r2SCAN+D3(BJ)-ATM gives the (100) facet of tetragonal LaPdGe2Si (No. 107) (6.7 Å thick) an electronic DOS in a window of about ±0.2 eV centered on the Fermi energy of 0.573 states/eV per atom. When ZrSi2 (Cmcm) is measured, the work function is 3.95 eV. optB86b-vdW predicts that the (100) surface of ZrSi2 (Cmcm) (9.2 Å film) has a work function Φ of 4.57 eV.